monoclinic Na3AgBr3I (space group Cm) by DFT (r2SCAN) => theoretical direct gap E_g,dir 3.443 eV
monoclinic Zr5Nb (space group C2/m) by MACE-MPA-0 (machine-learned potential) => wavenumber of the lowest-lying optical phonon at the Brillouin zone centre (negative if imaginary) 37.98 1/cm
monoclinic CsRbThSnS4 (space group P2/m) by DFT (PBEsol) => wavenumber of the lowest-lying optical phonon at the Brillouin zone centre (negative if imaginary) 38.40 1/cm, average high-frequency dielectric constant 6.068, mean long-wavelength refractive index 2.463
tetragonal Sc3InN4 (space group I4/mmm), +2% strain along [001], no Poisson relaxation by DFT (r2SCAN) => strain-induced change in total energy 4.520 meV per atom, stress along the uniaxial loading direction (positive for tension) 6.377 GPa
delafossite CuAlO2 (space group R-3m), -3% biaxial strain in the (11-20) plane by DFT (r2SCAN) => theoretical bandgap energy 2.6 eV
monoclinic PtGe3Se4Te4 (space group Cm) by DFT-LDA (remark: doubtful: it includes the strain energy of another functional's geometry) => formation energy referenced to the P21/m phases of PtSeTe and GeSeTe 3.268 meV per atom
monoclinic KInSiGeO6 (space group C2) by r2SCAN+D3(BJ) (remark: doubtful: it includes the strain energy of another functional's geometry) => formation energy per atom -2.3 eV atom⁻¹
tetragonal Y2GeS (space group I-42d) by DFT (r2SCAN) => harmonic average of the effective mass of holes over crystal directions 0.992 m₀
ilmenite-type ZnSiO3 (space group R-3), at 10 GPa by DFT (PBEsol) => wavenumber of the lowest-lying optical phonon at the Brillouin zone centre (negative if imaginary) 159.2 1/cm, average high-frequency dielectric constant 3.784, mean long-wavelength refractive index 1.945, extraordinary minus ordinary refractive index 0.018; vs experimental value: ZnSiO3 (amorphous) at ambient pressure: refractive index 1.65 (at 589 nm)
monoclinic RbKTe5 (space group Cm) by PET-OMat-S (machine-learned potential) => average volume per atom 40 Å^3/atom
cubic CdPb3Se4 (space group Pm-3m) by DFT (PBEsol) => bulk modulus K 56 GPa
orthorhombic W2CoRh (space group Pmm2) by r2SCAN+rVV10 => electronic density of states near the Fermi level (within about 0.2 eV) 0.762 states/eV per atom, ⟨v_F⟩ 4.600 10⁵ m/s
tetragonal CsLiZnSe2 (space group I-4m2) by DSH => theoretical direct gap E_g,dir 3.906 eV
tetragonal Zr2Pt2AlSb (space group I-42d) by DFT (PBEsol) => elastic tensor component C33 219.1 GPa, elastic tensor component C44 72.73 GPa, ν_H 0.306, polycrystalline P-wave velocity 4.891 km s⁻¹, polycrystalline shear wave velocity 2.587 km s⁻¹, Debye temperature (elastic) 314.9 K
rhombohedral cadmium cyanamide (CdCN2) (space group R-3m), applied [0001]–[11-20] shear of +4.5% by DFT (r2SCAN) (remark: without LO-TO splitting) => highest optical phonon frequency at Γ 2074 1/cm
AgC2N3 (space group Cmcm) by SOGGA => electron effective mass 0.46 m₀
tetragonal ZnZrNi2 (space group P4/mmm), constrained to the MgZrNi2 lattice by hybrid DFT (HSE06) => electronic density of states near the Fermi level (within about 0.2 eV) 0.456 states/eV per atom, ⟨v_F⟩ 5.377 10⁵ m/s
orthorhombic Si2Se (space group Cmcm), at 2 GPa by DFT-LDA => electronic density of states near the Fermi level (within about 0.2 eV) 0.053 states/eV per atom
tetragonal SrNi2Si2N (space group I4/mmm), uniaxially strained by +3% along [100] by DFT (r2SCAN) (remark: without LO-TO splitting) => highest optical phonon frequency at Γ 946 1/cm
monoclinic PdAuZn (space group Cm), (001) plane strained biaxially by -0.75% by DFT (PBEsol) (remark: without LO-TO splitting) => highest optical phonon frequency at Γ 201 1/cm
CdBe2S2Se (space group C222) by PET-OMat-S+D3(BJ) (machine-learned potential) => formation energy per atom -0.6 eV atom⁻¹
orthorhombic Sc2AgGa3 (space group Pmm2), at 4 GPa by DFT (r2SCAN) (remark: doubtful: two programs disagree under PBEsol) => shortest center-to-vertex distance in the Ga coordination polyhedron 2.484 Å, longest Ga bond length in the first coordination shell 2.526 Å
tetragonal Ti3MoRh2 (space group P4/mmm) by PET-OMat-S (machine-learned potential) => wavenumber of the lowest-lying optical phonon at the Brillouin zone centre (negative if imaginary) 88.94 1/cm
tetragonal HfCo2Au (space group P4/mmm) by DFT (PBEsol) => wavenumber of the lowest-lying optical phonon at the Brillouin zone centre (negative if imaginary) 110.6 1/cm